Calculated properties

Task: estimate the r2SCAN result for oxygen vacancy in amorphous InGaZnO4 (averaged over sites) (remark: a learned potential made the glass; not checked against measurements).
Answer: lowest single-hop barrier, charge +2, vacancy moving 0.62 eV